First-principles data

Cu2 In1 S1 Sc1 Se3 (space group #1) by LDA (remark: doubtful: it includes the strain energy of another functional's geometry) → formation energy from the elements -0.71 eV atom⁻¹
Ca4Sn6AlZn (space group P1) by PBEsol → mean separation ⟨d⟩ between zinc and its 4 closest neighbors 2.763 angstrom
Cd1 Mg3 S1 Se2 Te1 (space group #38) by HSE06 → theoretical energy band gap 2.07 eV
Al3 Co1 Ni1 Ru1 (space group #99), biaxial ε$_∥$ = +1%, (110) plane by MACE-MPA-0 (machine-learned potential) (remark: without LO-TO splitting) → maximum zone-center phonon frequency (no LO-TO splitting) 327 cm⁻¹
ordered FrBr$_{0.75}$I$_{0.25}$ (space group #65) by PBEsol → formation energy from the elements -1.76 eV atom⁻¹
B20 nickel monosilicide, biaxial ε$_∥$ = -1%, (001) plane by AM05 → theoretical energy band gap 0.00 eV [expt.: unstrained NiSi (Pnma): band gap = 0 eV (metallic, no gap)]
Al6 Rh4 Ta1 Ti1 (space group #139) by r²SCAN → electronic DOS in a window of about ±0.4 eV centered on the Fermi energy 0.334 states/eV per atom, highest Γ-point phonon frequency of the simulation cell 400.4 cm⁻¹, ΔH$_{mix}$ relative to TiRh$_2$Al$_3$ (P4/mmm) and TaRh$_2$Al$_3$ (P4/mmm) -9.867 meV atom⁻¹
Ti2IrPtGe2 (space group P-4m2) by PET-OMAD-S (machine-learned potential) → incompressibility 151 GPa
Cu1 Nb1 Rh1 Ru1 (space group #47), at the lattice parameters of NbRuNiCu by TM → theoretical energy band gap 0.00 eV
Be1 Se3 Te2 Zn4 (space group #44), -1% [010] uniaxial strain by r²SCAN → total energy per atom referenced to zero strain 0.632 meV atom⁻¹, uniaxial stress (+ tensile, − compressive) -0.855 GPa
4H-silicon carbide, under 2.5 GPa by PET-OMAD-S (machine-learned potential) → polycrystalline shear modulus in the Voigt-Reuss-Hill approximation 178.7 GPa, aggregate Young's modulus Y (VRH) 423.2 GPa, elastic stiffness constant C$_{11}$ 487.9 GPa, elastic stiffness constant C$_{12}$ 122.0 GPa, elastic stiffness constant C$_{13}$ 60.48 GPa, elastic stiffness constant C$_{33}$ 547.2 GPa [expt.: SiC (4H, P63mc): Young's modulus = 480 GPa (single crystal, 298 K, p-type layer, doubly-clamped beams, resonant beam frequency); SiC (hexagonal (4H, 6H), P63mc) at ambient pressure: C11 = 502 GPa (single crystal, one value given for both 4H and 6H), C12 = 95 GPa (single crystal, one value given for both 4H and 6H), C13 = 56 GPa (single crystal, one value given for both 4H and 6H), C33 = 565 GPa (single crystal, one value given for both 4H and 6H); SiC (phase not stated) at ambient pressure: shear modulus = 168 GPa (298 K)]
CuPt-ordered GaAs$_{0.5}$Sb$_{0.5}$ by revTPSS → electronic DOS in a window of about ±0.2 eV centered on the Fermi energy 0.024 states/eV per atom
Al1 C1 Ta1 Ti1 (space group #164) by BEEF-vdW → formation energy from the elements -0.64 eV atom⁻¹
Br1 Ge1 I2 In1 (space group #8) by r²SCAN (remark: without LO-TO splitting) → maximum zone-center phonon frequency (no LO-TO splitting) 196 cm⁻¹
Au2 Rh1 Sc1 (space group #123) by mBEEF → formation energy from the elements -0.81 eV atom⁻¹
KLi2Sb (space group Amm2) by PBEsol (remark: doubtful) → harmonic mean of the directional hole effective masses 0.414 m_e
Al1 As2 Bi2 In3 (space group #156) by PBEsol → formation energy from the elements -0.03 eV atom⁻¹
Ag1 Mo1 Pt2 (space group #123) by HSE06 → atomic volume 15.6 Å³/atom
ilmenite-type zinc metasilicate by G0W0+BSE → refractive index at λ = 589 nm from the Bethe–Salpeter equation 1.802 [expt.: ZnSiO3 (amorphous): refractive index = 1.65 (at 589 nm)]
BeZnSn2As4 (space group I-42m) by LMBJ → harmonic mean of the directional hole effective masses 0.164 m_e
Be1 Cu2 Ge1 Se2 Te2 (space group #5) by HSE06 → theoretical energy band gap 0.91 eV
MnRuNiAl (space group F-43m) by r2SCAN+SOC → total magnetic moment per atom 1.02 μB/atom
H6 La1 Na1 Ru1 (space group #216), +6.75% [001]/[110] shear strain by r²SCAN → total energy per atom referenced to zero strain 5.240 meV atom⁻¹, shearing stress 2.295 GPa
Au5 F8 La1 (space group #119) by PBEsol → atomic volume 19.0 Å³/atom